Computed values

## TlHgBr3 (Pnma)
r2SCAN+rVV10 results
volume: 30.6 Å³/atom